Task: estimate the MS2 result for a 2D form of BiSbSTe2 (No. 160) (2 monolayers) (remark: doubtful).
Answer: electron affinity 5.5 eV

Task: estimate the RPBE result for a 2D form of MoSeTe (No. 164) (1 layer thick).
Answer: hole mass (harmonic mean over directions) 0.842 m_e

Q: What does r²SCAN give for V(Pt) (q = 0) (11-fold site) in Ti3Pt2Pd3Si8 (No. 6) (32-atom supercell, referenced to the pure elements) (remark: doubtful: it includes the strain energy of another functional's geometry)?
A: The defect formation energy is 2.3 eV.

Q: What does GGA-PBEsol give for V(As) (q = 0) (site 3 of 3) in TaNb5As6 (No. 187) (36 atoms per supercell)?
A: The density of states within about 0.4 eV of the Fermi level is 0.338 states/eV per atom.

Task: estimate the MACE-MPA-0 (machine-learned potential) result for Li(i) (q = 0) in ferroelectric LiTaO3 (40-atom supercell, referenced to the pure elements).
Answer: defect formation energy -0.5 eV

Task: estimate the PBEsol+D3 result for Si(Sb) (3-fold site) in a sheet of ordered BiSbSe0.5TeS1.5 (dopant: Si, 25%).
Answer: ionization potential 4.9 eV

Task: estimate the r²SCAN result for Si(Al) (site 2 of 4) in AgAl (No. 6) (substituted fraction x = 1/16).
Answer: substitution energy 0.8 eV

As measured, SiO2 (amorphous) has an ionisation energy of 9.4 eV.
Task: estimate the r²SCAN result for the (100) face of stishovite (SiO2) (6.4 Å slab).
Answer: ionization potential 9.1 eV

Q: What does GGA-PBEsol give for the (11-20) face of ordered Mg0.5Zn0.5O (No. 156) (9.8 Å slab)?
A: The ionization potential is 5.8 eV.

Q: What does GGA-PBE give for a neutral Ta-on-P antisite in TaNbP2O10 (P4mm) (28-atom cell)?
A: The theoretical widest gap near the Fermi level is 3.245 eV and the theoretical gap between filled and empty levels is 3.245 eV.

Q: What does GGA-PBEsol give for the (110) face of VPtSi (No. 216) (6.1 Å slab)?
A: The surface energy is 2.0 J/m².

Task: estimate the GGA-PBEsol result for Cd(Ga) (site 1 of 3) in ordered In0.5Ga0.5N (No. 8) (dopant: Cd, 11.1%) (remark: doubtful: the moment doesn't fit the electron count, so bands are partly filled on this k-mesh).
Answer: net spin moment of the cell 0.553 μB and largest spin moment on one atom 0.114 μB

Q: What does LDA give for a (100) film of Pt2GeSi (about 7 Å thick (on the ordered crystal's own axes), with Sn for the outermost Ge)?
A: The density of states within about 0.2 eV of the Fermi level is 0.399 states/eV per atom.

Task: estimate the GGA-PBEsol result for Ge(Al) in RuAl (No. 123) (biaxial ε_∥ = -2.4% on (001), doping level 1/16).
Answer: density of states within about 0.4 eV of the Fermi level 0.673 states/eV per atom

Q: What does GGA-PBE give for Si(Mo) (q = 0) in MoSi2 (No. 69) (in-plane strain: +0.75% biaxial, plane: (110), cell size: 27 atoms, μ_Si at the Si-rich limit)?
A: The defect formation energy is 3.6 eV.

Experimentally, bulk GaP (zinc-blende, F-43m) has a band gap of 2.3 eV (indirect).
Q: What does HSE06@PBE give for the (110) face of zinc-blende GaP (No. 216) (3.8 Å slab)?
A: The theoretical band gap is 2.6 eV.